[DFT-r2SCAN] BiP3O9 (P21/c), at 600 kelvin: median τph (heat carriers) = 2.8 ps
[r2SCAN+rVV10 with HSE06 band edges] cubic HfC(100) on tetragonal Pb2ZrTiO6(100) [perovskite (110)] (remark: this method failed a lab check: a barrier's change between two metals on one substrate): n-type SBH = 0.52 eV, p-type SBH = 2.59 eV
[r2SCAN with spin–orbit coupling] Ti4NbFe intermetallic (C2/m): orbital moment per Fe atom for M ∥ [−0.47 0 1] = 0.019 Bohr magnetons, Fe orbital moment for magnetization along the b axis = 0.019 Bohr magnetons
[r2SCAN with HSE06 band edges] mercury cadmium oxide (HgCdO2) (C2/m), Mn_Cd center, Δμ from equilibrium with the host's decomposition products (remark: further charges may be stable; The perfect crystal gains by a distortion that a defect or a carrier set off in another calculation, so it is probably unstable at 0 K, and these numbers are for the undistorted form): formation energy with the Fermi level at midgap = 0.35 eV
[DFT-r2SCAN] MgNiIrSn (I-4m2): EFG Vzz (Ir) = 6.86 ×10²¹ V/m², ηQ(Ir) = 0.00, absolute value of the nuclear quadrupole coupling constant of iridium = 135 MHz, frequency of the uppermost Ir NQR line = 67.6 MHz
[r2SCAN shifted to the HSE06 gap] potassium bismuth fluoride (K3BiF7) (Cm): calculated absorption edge offset above Eg = 0.08 eV, photon energy hν at the 10 per micron onset of direct absorption = 1.51 eV, absorption coefficient at 589 nm from direct transitions = 0.00 per μm, ideal PCE at 0.5 μm absorber thickness (direct transitions only) = 5.5 %
[DFT-r2SCAN] SrPdAuSi2 (I-4m2): EFG Vzz (Au) = 2.93 ×10²¹ V/m², ηQ(Au) = 0.00, absolute value of the nuclear quadrupole coupling constant of gold = 38.8 MHz, frequency of the uppermost Au NQR line = 19.4 MHz
[r2SCAN+rVV10] tetragonal CuGaS2(110) grown on tetragonal Si3Ge(112) [diamond structure (110)]: interfacial dipole shift = -0.05 eV
[DFT-r2SCAN] Sr2PtAl7 intermetallic (P-4m2): EFG Vzz (Pt) = -10.4 ×10²¹ V/m², ηQ(Pt) = 0.00
[DFT-r2SCAN] L11 PtCu, v_Pt^{×} center, under platinum-rich conditions: formation energy before relaxation = 1.97 eV
[DFT-r2SCAN] rubidium silver ruthenium fluoride (RbAgRuF6) (P312): average net Bader charge per Rb atom = 0.94 e, average net Bader charge per Ag atom = 0.82 e, average net Bader charge per Ru atom = 2.20 e, average net Bader charge per F atom = -0.66 e
[DFT-r2SCAN] La4Ga intermetallic (P-421c): absolute value of the nuclear quadrupole coupling constant of gallium = 21.1 MHz, frequency of the uppermost Ga NQR line = 10.6 MHz